DFT results

A top Al atom (originally bonded to 5 F) carrying 1 H (the surface has 1 F fewer) on 5-coordinate surface site on α-AlF3(01-12) (1.92 nm² supercell) was studied in r2SCAN+rVV10 (remark: a state may be metastable), where its QTAIM charge of the Al atom equals 2.61 e, its distance the Al atom is displaced outwards equals 0.00 angstrom, its minimum Al-surface bond length equals 1.74 angstrom and its no. of Al-surface bonds left equals 4.
Within r2SCAN+rVV10, a top Al atom (originally bonded to 4 F and 2 O) carrying 3 hfac (the surface has 3 F fewer) on non-crystalline AlOF (with surface reconstruction, 1.39 nm² surface cell) (remark: a state may be metastable; crowded by its periodic images; one site of one small amorphous model) is found to have a QTAIM charge of the Al atom of 2.61 e, a total Bader charge of the ligands of -2.66 e, a distance the Al atom is displaced outwards of 2.51 angstrom, a minimum Al-surface bond length of 1.82 angstrom and a no. of Al-surface bonds left of 1.
Within r2SCAN+rVV10, the Al interstitial in monoclinic arsenic selenide in P21/c is found to have a Bader charge on Al for defect charge state q = +3 of 2.17 e and a Bader charge on Al for defect charge state q = +1 of 2.17 e.
A top Al atom (originally bonded to 3 O) carrying 2 Me2amd (the surface has 2 H on its O atoms; Me2amd = N,N'-dimethylacetamidinate) on pristine amorphous Al2O3 surface (1.11 nm² supercell) was studied in r2SCAN+rVV10 (remark: a state may be metastable; crowded by its periodic images; one patch of a glass that a learned potential made), where its QTAIM charge of the Al atom equals 2.57 e, its total Bader charge of the ligands equals -1.70 e, its distance the Al atom is displaced outwards equals 0.68 angstrom, its minimum Al-surface bond length equals 1.76 angstrom and its no. of Al-surface bonds left equals 3.
Within r2SCAN+rVV10, a neutral Al atom on Ga's site in clean GaAs (110) (1.35 nm² supercell) is found to have a Bader charge of the Al atom (in the top atomic layer) of 1.95 e, a Bader charge of the Al atom (in the second atomic layer) of 2.07 e, a Bader charge of the Al atom (in the third atomic layer) of 2.09 e, a Bader charge of the Al atom (in the fourth atomic layer) of 2.10 e and a Bader charge of the Al atom (in the sixth atomic layer) of 2.10 e.